{"formula": "Sc₂HfS₄", "sg": "Cmmm", "xc": "DFT (r2SCAN)", "remark": "without LO-TO splitting", "highest-frequency Γ mode without LO–TO splitting [cm⁻¹]": 345}
{"formula": "ordered Ga₀.₂₅Al₀.₇₅Bi", "sg": "P-4m2", "xc": "DFT-PBEsol", "remark": "without LO-TO splitting", "highest-frequency Γ mode without LO–TO splitting [cm⁻¹]": 303}
{"formula": "Hg3In3As2PSe3", "sg": "Cm", "case": "+4.5% biaxial strain in the (010) plane", "xc": "DFT-PBEsol", "remark": "without LO-TO splitting", "highest-frequency Γ mode without LO–TO splitting [cm⁻¹]": 294}
{"formula": "FeGaSi", "sg": "F-43m", "case": "in the unit cell of FeGaGe", "xc": "hybrid DFT (HSE06)", "remark": "doubtful: the cells may be in different spin or electronic states, so their differences needn't come from the stated change; without LO-TO splitting", "highest-frequency Γ mode without LO–TO splitting [cm⁻¹]": 304}
{"formula": "stannite Cu2ZnGeS4", "sg": "I-42m", "case": "-1.5% biaxial strain in the (001) plane", "xc": "hybrid DFT (HSE06)", "remark": "without LO-TO splitting", "highest-frequency Γ mode without LO–TO splitting [cm⁻¹]": 396}
{"formula": "IrAg7", "sg": "Fm-3m", "case": "+3% biaxial strain in the (001) plane, other dimensions held", "xc": "hybrid DFT (HSE06)", "remark": "without LO-TO splitting", "highest-frequency Γ mode without LO–TO splitting [cm⁻¹]": 154}
{"formula": "EuAgSn₃", "sg": "I4mm", "xc": "hybrid DFT (HSE06)", "remark": "without LO-TO splitting", "highest-frequency Γ mode without LO–TO splitting [cm⁻¹]": 178}
{"formula": "zinc metagermanate", "sg": "Amm2", "xc": "DFT (LDA)", "remark": "without LO-TO splitting", "highest-frequency Γ mode without LO–TO splitting [cm⁻¹]": 860}
{"formula": "Pt2Pd3", "sg": "I4/mmm", "xc": "DFT-PBEsol", "remark": "without LO-TO splitting", "highest-frequency Γ mode without LO–TO splitting [cm⁻¹]": 212}
{"formula": "Zr₃SiO", "sg": "Cmcm", "xc": "MACE-MPA-0 (machine-learned potential)", "remark": "without LO-TO splitting", "highest-frequency Γ mode without LO–TO splitting [cm⁻¹]": 382}
{"formula": "Au3Cu5", "sg": "Cmmm", "case": "+2.4% biaxial strain in the (001) plane, other dimensions held", "xc": "DFT-PBEsol", "remark": "without LO-TO splitting", "highest-frequency Γ mode without LO–TO splitting [cm⁻¹]": 187}
{"formula": "Mg₃BiI₃", "sg": "Pm", "xc": "PET-OMat-S (machine-learned potential)", "remark": "without LO-TO splitting", "highest-frequency Γ mode without LO–TO splitting [cm⁻¹]": 274}
{"formula": "lutetium tantalate", "sg": "P2/c", "xc": "DFT (r2SCAN)", "remark": "without LO-TO splitting", "highest-frequency Γ mode without LO–TO splitting [cm⁻¹]": 821}
{"formula": "Ba₂CuAgCd₂S₅", "sg": "Cm", "xc": "DFT (r2SCAN)", "remark": "without LO-TO splitting", "highest-frequency Γ mode without LO–TO splitting [cm⁻¹]": 304}
{"formula": "K₅H₄Br", "sg": "Immm", "case": "in the unit cell of K₅H₄Cl", "xc": "DFT (r2SCAN)", "remark": "without LO-TO splitting", "highest-frequency Γ mode without LO–TO splitting [cm⁻¹]": 746}
{"formula": "TiTa₂W₃", "sg": "Amm2", "xc": "PET-MAD-S 1.6 (machine-learned potential)", "remark": "without LO-TO splitting", "highest-frequency Γ mode without LO–TO splitting [cm⁻¹]": 230}